Simulation summary

| Formula | Case | Method | Remark | Result |
|---|---|---|---|---|
| Zr in place of one Mo atom 2.4 Å below the Si-terminated hexagonal MoSi2(10-11) surface | - | r2SCAN+rVV10 on rescaled rev-vdW-DF2 geometries | the same calculation in rev-vdW-DF2 missed its lab check on pure metals | Zr-for-Mo substitution energy vs. solid zirconium and molybdenum 0.37 eV; energy of the impurity at this site relative to the same kind of site 4.6 Å deep (negative means more stable here) 0.07 eV |
| one Zr atom filling a single Ni vacancy 4.3 Å beneath the Al-terminated (100) facet of NiAl | - | BEEF-vdW on rescaled rev-vdW-DF2 geometries | the same calculation in rev-vdW-DF2 missed its lab check on pure metals; the clean slab may be magnetic | E_sub (Zr from Zr(s), Ni to FM Ni(s)) 2.64 eV |
| Ta-site Hf in amorphous TaC | average over sites | r²SCAN | not checked against measurements; a learned potential made the glass | substitution energy relative to bulk Hf and bulk Ta -0.62 eV |
| substitutional Hf replacing one Ti atom at a depth of 0.2 Å beneath the TiN(100) surface | - | r2SCAN+rVV10 on rescaled rev-vdW-DF2 geometries | the same calculation in rev-vdW-DF2 missed its lab check on pure metals | Hf-for-Ti substitution energy vs. solid hafnium and titanium -0.26 eV; energy of the impurity at this site relative to the same kind of site 4.2 Å deep (negative means more stable here) -0.47 eV |
| Zn substituting for one Si atom in the outermost layer of the Si/Ti-terminated C54-TiSi2(131) surface | shortest axis a, longest axis c | r2SCAN+rVV10 on rescaled rev-vdW-DF2 geometries | the same calculation in rev-vdW-DF2 missed its lab check on pure metals | Zn-for-Si substitution energy vs. solid zinc and silicon 0.66 eV; energy of the impurity at this site relative to the same kind of site 4.6 Å deep (negative means more stable here) -0.43 eV |
| Cu_Si defect 0.7 Å beneath the Si/Ti-terminated (210) surface of TiSi | a > c > b | BEEF-vdW on rescaled rev-vdW-DF2 geometries | the same calculation in rev-vdW-DF2 missed its lab check on pure metals | Cu-for-Si substitution energy vs. solid copper and silicon 1.69 eV; energy of the impurity at this site relative to the same kind of site 5.0 Å deep (negative means more stable here) 0.28 eV |
| Zr in place of one Mo atom 0.7 Å below the Mo(111) surface | - | r2SCAN+rVV10 on rescaled rev-vdW-DF2 geometries | the same calculation in rev-vdW-DF2 missed its lab check on pure metals | Zr-for-Mo substitution energy vs. solid zirconium and molybdenum -0.22 eV; energy of the impurity at this site relative to the same kind of site 5.2 Å deep (negative means more stable here) -0.36 eV |
| Zn on Ta's site in amorphous TaB2 | mean over sites | PBEsol on r2SCAN geometries | not checked against measurements; a learned potential made the glass | substitution energy relative to bulk Zn and bulk Ta 2.44 eV |